Computed values

Compound & Symmetry & Functional & Result & measured \\
\hline
AsSc$_{3}$Te$_{2}$ & C2/m, No. 12 & r2SCAN & theoretical density 5.40 g/cm3; E$_{hull}$ (compound itself excluded from the hull) 41 meV per atom; cohesive energy 4.69 eV atom⁻¹; density of states at the Fermi level 0.58 per eV per atom & - \\
Mo$_{3}$N$_{6}$Ti$_{2}$ & P6$_{3}$/mcm, No. 193 & r2SCAN & theoretical density 6.95 g/cm3; E$_{hull}$ (compound itself excluded from the hull) 11 meV per atom; cohesive energy 6.08 eV atom⁻¹; density of states at the Fermi level 0.53 per eV per atom & - \\
La$_{2}$Ni$_{2}$O$_{5}$ & C2/c, No. 15 & r2SCAN+U & theoretical density 6.88 g/cm3; E$_{hull}$ (compound itself excluded from the hull) 92 meV per atom & - \\
HfGe53 & F-43m & r2SCANh & theoretical density 5.41 g/cm3; E$_{hull}$ (compound itself excluded from the hull) 61 meV per atom & - \\
FNV & P4/mmm, No. 123 & r2SCAN & theoretical density 4.65 g/cm3; E$_{hull}$ (compound itself excluded from the hull) 144 meV per atom; cohesive energy 5.37 eV atom⁻¹; density of states at the Fermi level 0.37 per eV per atom & - \\
InIrRb₂S₂Te₂ & R-3m, #166 & r2SCAN+rVV10 & theoretical density 6.07 g/cm3; E$_{hull}$ (compound itself excluded from the hull) 73 meV per atom; cohesive energy 3.71 eV atom⁻¹ & - \\
FeGa$_{3}$Ir$_{4}$ & R3, No. 146 & r2SCAN & theoretical density 15.12 g/cm3; E$_{hull}$ (compound itself excluded from the hull) 87 meV per atom; cohesive energy 5.52 eV atom⁻¹; density of states at the Fermi level 0.51 per eV per atom & - \\
Ag2ZnGeSe2S2 & C2 & r2SCAN & theoretical density 5.19 g/cm3; cohesive energy 3.19 eV atom⁻¹ & - \\
Ca16La7Sb8AsO48 & P1 & r2SCANh & theoretical density 5.19 g/cm3; E$_{hull}$ (compound itself excluded from the hull) 83 meV per atom & - \\
MoSi$_{2}$ & Pnma, No. 62 & r2SCAN & theoretical density 5.98 g/cm3; E$_{hull}$ (compound itself excluded from the hull) 6 meV per atom; cohesive energy 5.44 eV atom⁻¹; density of states at the Fermi level 0.08 per eV per atom & MoSi2 (tetragonal, I4/mmm): density 6.24 g/cm³ (X-ray density) \\
Fe$_{4}$MnTe$_{4}$ & C2, No. 5 & r2SCAN & theoretical density 7.00 g/cm3; cohesive energy 3.53 eV atom⁻¹; density of states at the Fermi level 0.104 per eV per atom & - \\
Ag$_{2}$Ni$_{2}$Pt$_{3}$ & I4/mmm, No. 139 & r2SCAN & theoretical density 14.98 g/cm3; E$_{hull}$ (compound itself excluded from the hull) 18 meV per atom; cohesive energy 4.67 eV atom⁻¹; density of states at the Fermi level 0.76 per eV per atom & - \\